DFT results

Q: What does MACE-MPA-0 (machine-learned potential) give for AgO<sub>5</sub>SeV (Pbcm) (+0.75% biaxial strain parallel to (100))?
A: The strain energy is 0.584 meV per atom and the ⟨σ<sub>∥</sub>⟩ (tension positive) is 0.861 GPa.

Task: estimate the optB86b-vdW result for ordered PtS<sub>0.2</sub>SeTe<sub>0.8</sub> (P3m1) (remark: doubtful: the average over energy may be far from the value at the Fermi level itself, and can even change the other way).
Answer: electronic density of states near the Fermi level (within about 0.4 eV) 0.330 states/eV per atom

Q: What does DFT-PBE give for Ga2NAs (P3m1)?
A: The electronic density of states near the Fermi level (within about 0.4 eV) is 0.114 states/eV per atom.

Task: estimate the DFT-PBE result for C<sub>4</sub>NbW<sub>3</sub> (Imm2).
Answer: electronic density of states near the Fermi level (within about 0.2 eV) 0.392 states/eV per atom

Q: What does PBE+D3(BJ) give for NbS<sub>3</sub>TeW (P3m1)?
A: The cell volume per atom is 19.4 Å^3/atom.

Q: What does PET-OMAD-S (machine-learned potential) give for As<sub>3</sub>LaSb<sub>2</sub> (P-6m2)?
A: The Hill-averaged shear modulus G<sub>H</sub> is 25.06 GPa, the VRH-averaged elastic modulus E is 66.46 GPa, the C11 is 79.26 GPa, the C12 is 54.09 GPa, the C13 is 49.33 GPa and the C33 is 115.0 GPa.

Task: estimate the PBE+D3 result for Al3AsSb2 (P3m1) (-1% biaxial strain in the (10-10) plane).
Answer: direction-averaged hole mass m<sub>h</sub> (harmonic mean) 0.190 m_0

Task: estimate the r2SCAN+D3(BJ)-ATM result for CNNbZr (P4/mmm) (ordering with P4/mmm symmetry, 67% of pairs unlike).
Answer: electronic density of states near the Fermi level (within about 0.4 eV) 0.354 states/eV per atom and energy measured from that of the P4mm ordering with an unlike-pair fraction of 17% 30.21 meV per atom

Task: estimate the HSE06@PBE result for Al<sub>2</sub>BaO<sub>6</sub>Sn (R32) (pressurized to 1.5 GPa).
Answer: calculated lowest direct bandgap 1.678 eV

Task: estimate the PET-OMat-S+D3(BJ) (machine-learned potential) result for AlB<sub>5</sub>N<sub>6</sub> (P-62m) (-3% strain applied along the [1-100] axis).
Answer: cell volume per atom 9.2 Å^3/atom

Task: estimate the PBE+D3(BJ) result for AgIn<sub>2</sub>N (P4/mmm) (remark: doubtful).
Answer: mean Fermi velocity ⟨v<sub>F</sub>⟩ 3.567 10⁵ m/s

Task: estimate the DFT (r2SCAN) result for Ba<sub>2</sub>ISb (P4/mmm) ((001) in-plane biaxial strain of +2.4%, no out-of-plane cell relaxation) (remark: doubtful).
Answer: electronic density of states near the Fermi level (within about 0.2 eV) 0.078 states/eV per atom